First-principles data

MoCuAl2 (P4/mmm, no. 123), +2.4% biaxial strain in the (100) plane, other dimensions held by r2SCAN meta-GGA → reflectivity R(λ = 589 nm) 44.13 %, 589 nm refractive index 3.152, extinction coefficient at 589 nm 2.308, 193 nm refractive index 1.961, extinction coefficient at 193 nm 2.470
Nb4ZnAlC2 (P-6m2, no. 187) by r2SCAN meta-GGA → reflectivity R(λ = 589 nm) 42.50 %, 589 nm refractive index 3.075, extinction coefficient at 589 nm 2.188, 193 nm refractive index 2.240, extinction coefficient at 193 nm 2.218
CdCoOS (P4/nmm, no. 129) by MS2 → reflectivity R(λ = 589 nm) 25.98 %, 589 nm refractive index 2.677, extinction coefficient at 589 nm 0.973, 193 nm refractive index 1.613, extinction coefficient at 193 nm 1.286
SrMg2Cu (Cmcm, no. 63) by r2SCAN meta-GGA → reflectivity R(λ = 589 nm) 60.29 %, 589 nm refractive index 2.508, extinction coefficient at 589 nm 3.599, 193 nm refractive index 0.603, extinction coefficient at 193 nm 1.169
Cu2CdSnO4 (C2, no. 5) by r²SCAN+rVV10 → reflectivity R(λ = 589 nm) 26.37 %, 589 nm refractive index 1.783, extinction coefficient at 589 nm 1.393, 193 nm refractive index 1.332, extinction coefficient at 193 nm 1.152
Ni5AlAs (P4/mmm, no. 123) by r2SCAN meta-GGA → reflectivity R(λ = 589 nm) 65.42 %, 589 nm refractive index 2.383, extinction coefficient at 589 nm 4.015, 193 nm refractive index 1.726, extinction coefficient at 193 nm 2.005
Zr2Co2Li (Immm, no. 71) by r2SCAN meta-GGA → reflectivity R(λ = 589 nm) 54.66 %, 589 nm refractive index 3.266, extinction coefficient at 589 nm 3.257, 193 nm refractive index 0.867, extinction coefficient at 193 nm 2.256
rocksalt SnTe, +1.5% uniaxial strain along [111], other dimensions held by vdW-DF-cx → reflectivity R(λ = 589 nm) 72.95 %, 589 nm refractive index 3.285, extinction coefficient at 589 nm 5.497, 193 nm refractive index 1.508, extinction coefficient at 193 nm 2.087; vs expt.: unstrained SnTe (Fm-3m): refractive index = 6.5
AgCu2GaS4 (Pmn21, no. 31), -2% uniaxial strain along [001] by r2SCAN meta-GGA → reflectivity R(λ = 589 nm) 3.750 %, 589 nm refractive index 1.268, extinction coefficient at 589 nm 0.355, 193 nm refractive index 2.256, extinction coefficient at 193 nm 1.361
PdNi2B (Cmcm), -0.5% biaxial strain in the (001) plane by DFT (PBEsol) → reflectivity R(λ = 589 nm) 63.77 %, 589 nm refractive index 2.175, extinction coefficient at 589 nm 3.732, 193 nm refractive index 1.536, extinction coefficient at 193 nm 1.777
In4S2Se3Te (Pm, no. 6) by rev-vdW-DF2 → reflectivity R(λ = 589 nm) 35.56 %, 589 nm refractive index 3.770, extinction coefficient at 589 nm 0.805, 193 nm refractive index 1.642, extinction coefficient at 193 nm 2.110
Ni3Sb4 (C2/m), at 7.5 GPa by DFT (PBEsol) → reflectivity R(λ = 589 nm) 60.25 %, 589 nm refractive index 2.693, extinction coefficient at 589 nm 3.669, 193 nm refractive index 1.124, extinction coefficient at 193 nm 2.584